Fe2Co (Fmmm), +1.5% biaxial strain in the (010) plane, other dimensions held / PBEsol / electronic DOS in a window of about ±0.2 eV centered on the Fermi energy: 0.741 states/eV per atom / average electron speed at the Fermi level: 3.673 10⁵ m/s / spin polarisation of the electronic states near the Fermi level: -35.72 % / largest atomic spin magnetic moment: 2.475 μB / strain energy: 7.229 meV atom⁻¹ / average of the two in-plane principal stresses (tension taken as positive): 7.183 GPa